Within r2SCAN, ZnSiO2 [P1] is found to have a volume of 14.2 Å³ per atom.